Within PBE+D3(BJ), MoSTe (R3m) (under 2 GPa pressure) (remark: doubtful: the gap is so narrow that the bands may be inverted) is found to have a conduction-band effective mass of 0.54 m₀.
Within PBEsol, 8H-silicon carbide (P6₃mc) is found to have a conduction-band effective mass of 0.38 m₀. In experiments on SiC (phase not stated), the electron mass is 0.6 m_e.
Within PBEsol+D3, Zn7S5Se2 (I-4m2) (+3.38% shear strain between [001] and [100]) is found to have a conduction-band effective mass of 0.15 m₀.
Within vdW-DF-cx, TiO2(B) (C2/m) (-0.75% uniaxial strain along [010]) is found to have a conduction-band effective mass of 1.94 m₀. When unstrained TiO2 (anatase, I41/amd) is measured, the electron mass is 1 m_e (approximate).